Computed values

With harmonic transition-state theory on r2SCAN+rVV10//rev-vdW-DF2, we obtain for CHOH(a) → CH(a) + OH(a), RuAl(110), Al/Ru termination (remark: the same calculation in rev-vdW-DF2 missed its lab check on barriers; the slab's lower magnetic state isn't used) a log₁₀ of the forward rate constant k_f (s⁻¹) at 200 °C of 13.0, a log₁₀ of the forward rate constant k_f (s⁻¹) at 300 °C of 13.0, a log₁₀ of the forward rate constant k_f (s⁻¹) at 400 °C of 13.0 and a 300 °C reverse rate constant per site at unit coverages, log10(k/s⁻¹) of 1.0.
Calculations on one impact of a neutral 35 eV Ar atom on two-dimensional WSe2 monolayer (0° (normal) incidence, 0.51 Å from Se at the surface top and 1.48 Å from W 1.7 Å below the top, 0 K, depth below the topmost host atom, negative for positions above it) with r2SCAN molecular dynamics (remark: one trajectory, not a mean) yield a depth z of the projectile 1 fs into the simulation of -3.82 Å, a depth z of the projectile 6 fs into the simulation of -3.17 Å, a depth z of the projectile 11 fs into the simulation of -2.52 Å, a depth z of the projectile 16.2 fs into the simulation of -1.88 Å, a depth z of the projectile 23.9 fs into the simulation of -1.18 Å and a depth z of the projectile 34.7 fs into the simulation of -1.15 Å.